Simulation summary

YAg3Sc2S6 in C2/m | r2SCAN shifted to the HSE06 gap | n(0): 2.54 | electronic part of the relative permittivity (εel): 6.47 | n(589 nm): 2.73 | long-wavelength refractive-index anisotropy: 0.138 | birefringence at a wavelength of 589 nm: 0.166 | Abbe number Vd: 9.6
antiperovskite Mn3SnN | DFT-r2SCAN | wavelength of the reflectance dip: 440 nm | dip reflectance: 41 %
Li3YS3 in R-3 | r2SCAN shifted to the HSE06 gap | n(0): 2.11 | electronic part of the relative permittivity (εel): 4.46 | n(589 nm): 2.19 | long-wavelength refractive-index anisotropy: 0.021 | birefringence at a wavelength of 589 nm: 0.026 | Abbe number Vd: 19
VCoAl in Cmcm | DFT-r2SCAN | ωp: 3.19 eV | RMS Fermi velocity: 3.28 ×10⁵ m/s | ρλ: 17.2 ×10⁻¹⁶ Ω m² | plasma frequency along the direction where it is lowest: 1.62 eV | maximum Drude plasma frequency: 4.23 eV | ρλ along the most favorable axis: 10.4 ×10⁻¹⁶ Ω m²
Cs2RbInO3 in C2/m | r2SCAN+rVV10 shifted to the HSE06 gap | n(0): 1.81 | electronic part of the relative permittivity (εel): 3.26 | n(589 nm): 1.85 | long-wavelength refractive-index anisotropy: 0.048 | birefringence at a wavelength of 589 nm: 0.056 | Abbe number Vd: 25
LaCm2N3 in C2/m | DFT-r2SCAN | size of the spin moment μS per curium atom with spin-orbit interaction included: 6.31 μB | total spin magnetization with SOC: 13.64 μB per formula unit
Te in Pm-3m | r2SCAN+rVV10 | CIE L*: 99 | a* (CIELAB colour): 0.00 | CIE 1976 b* coordinate: 0.00 | chroma (C*ab): 0.00
CaNiO(AsO4) in P212121 | r2SCAN+U | conduction-band effective mass: 0.85 m_0
TlSbTeSe in R3m | r2SCAN+rVV10 | average Bader volume of Tl: 30.8 Å³ | average Bader volume of Sb: 24.2 Å³ | average Bader volume of Te: 38.0 Å³ | average Bader volume of Se: 30.4 Å³
HfCuGa in P-6m2 | DFT-r2SCAN | 5d orbital population per Hf atom (occupied states): 3.1 | occupied Hf 5d band centre relative to EF: -2.39 eV | 3d orbital population per Cu atom (occupied states): 9.6 | occupied Cu 3d band centre relative to EF: -3.61 eV | 4s orbital population per Ga atom (occupied states): 1.1 | occupied Ga 4s band centre relative to EF: -7.07 eV
MgSnF4 in Cmc21 | DFT-r2SCAN | second-order elastic constant C11: 110 GPa | second-order elastic constant C12: 21.6 GPa | second-order elastic constant C13: 26.6 GPa | second-order elastic constant C22: 93.0 GPa | second-order elastic constant C23: 23.4 GPa | second-order elastic constant C33: 59.2 GPa
Ta8Nb in I4/mmm | DFT-r2SCAN | bulk modulus B: 200 GPa
CuMo6Se6 in C2/m | r2SCAN+rVV10 | PDOS(EF) of copper 3d orbitals per eV per atom of Cu: 0.36 | PDOS(EF) of molybdenum 4d orbitals per eV per atom of Mo: 0.48 | PDOS(EF) of selenium 4p orbitals per eV per atom of Se: 0.26
Cs2SiBrCl5 in I4mm | DFT-HSE06 | calculated E_gap: 3.99 eV
Rb2SnTe3O12 in R-3m, Sn-119 Moessbauer spectrometry | DFT-r2SCAN | isomeric shift of Sn referred to CaSnO3 or SnO2: -0.07 mm/s | nuclear quadrupole splitting of Sn: 0.11 mm/s | main component Vzz of the EFG tensor at Sn: -1.36 ×10²¹ V/m² | asymmetry parameter of the electric field gradient at Sn: 0.00
TlAgO(SeO4) in C2/c | DFT-HSE06 | calculated E_gap: 1.96 eV
La5Co2Te in I4/mcm | DFT-r2SCAN | ωp: 2.07 eV | RMS Fermi velocity: 2.31 ×10⁵ m/s | ρλ: 30.9 ×10⁻¹⁶ Ω m² | plasma frequency along the direction where it is lowest: 1.50 eV | maximum Drude plasma frequency: 2.30 eV | ρλ along the most favorable axis: 26.5 ×10⁻¹⁶ Ω m²
MgPtCl6 in C2/m | r2SCAN+rVV10 shifted to the HSE06 gap | n(0): 2.10 | electronic part of the relative permittivity (εel): 4.40 | n(589 nm): 2.22 | long-wavelength refractive-index anisotropy: 0.085 | birefringence at a wavelength of 589 nm: 0.107 | energy at which direct absorption first reaches 1 per micrometre: 3.05 eV
V3CSb in Cmcm | DFT-r2SCAN | V-projected spin moment magnitude from a calculation with spin-orbit coupling: 0.73 μB
YGeSi in Cmcm | DFT-r2SCAN | density of states at the Fermi energy: 0.41 per eV per atom
Na2Tl2OBr2 in I4/mmm | DFT-r2SCAN | r²SCAN bandgap excluding SOC: 2.71 eV
CrPt8Ga2 in C2/m | DFT-r2SCAN | average Bader volume of Cr: 9.8 Å³ | average Bader volume of Pt: 16.9 Å³ | average Bader volume of Ga: 10.0 Å³
C18H8F2S2 in P21/c | r2SCAN+rVV10 | ⟨q_Bader⟩(C): 0.02 e | ⟨q_Bader⟩(H): 0.06 e | ⟨q_Bader⟩(S): 0.23 e | ⟨q_Bader⟩(F): -0.69 e
CeReB4 in Pbam | DFT-r2SCAN (remark: metallic, and in good metals electrons carry most of the heat) | Pugh's ductility index (B/G): 1.19 | speed of sound (longitudinal): 7.31 km s⁻¹ | transverse wave speed cT: 4.60 km s⁻¹ | average speed of sound: 5.07 km s⁻¹ | Debye temperature: 685 K | minimum lattice contribution to the thermal conductivity: 1.9 W/m-K
MgTiPdPt in F-43m | DFT-r2SCAN | second-order elastic constant C11: 176 GPa | second-order elastic constant C12: 147 GPa | second-order elastic constant C44: 73.3 GPa
Zr3Ir2Zn3 in P-62m | DFT-r2SCAN | spectral width of the hyperbolic regime: 0.00 eV | mean interband ε″ (800–2500 nm): 56
Sr2MgSn6 in P-3m1, Sn-119 Moessbauer spectrometry | DFT-r2SCAN | isomeric shift of Sn referred to CaSnO3 or SnO2: 2.34 mm/s | nuclear quadrupole splitting of Sn: 0.99 mm/s | main component Vzz of the EFG tensor at Sn: -10.6 ×10²¹ V/m² | asymmetry parameter of the electric field gradient at Sn: 0.91
Ba21Al40 in P31m | DFT-r2SCAN | wavelength of the reflectance dip: 580 nm | dip reflectance: 54 %
VRh4Zn2Sn in P4/mmm | DFT-r2SCAN | mean V spin magnetic moment including the spin polarization it induces: 1.42 μB
ordered FrBr0.75Cl0.25 in Pm-3m | DFT-HSE06 | calculated E_gap: 5.07 eV
LaTbNBr3 in C2/m | r2SCAN+rVV10 | 5d orbital population per La atom (occupied states): 1.5 | occupied La 5d band centre relative to the VBM: -2.31 eV | 4f orbital population per La atom (occupied states): 0.2 | occupied La 4f band centre relative to the VBM: -1.30 eV | 5d orbital population per Tb atom (occupied states): 1.6 | occupied Tb 5d band centre relative to the VBM: -2.31 eV
LaPt4Al6 in P-6m2 | DFT-r2SCAN | ωp: 4.70 eV | RMS Fermi velocity: 6.22 ×10⁵ m/s | ρλ: 15.1 ×10⁻¹⁶ Ω m² | plasma frequency along the direction where it is lowest: 3.82 eV | maximum Drude plasma frequency: 6.08 eV | ρλ along the most favorable axis: 9.69 ×10⁻¹⁶ Ω m²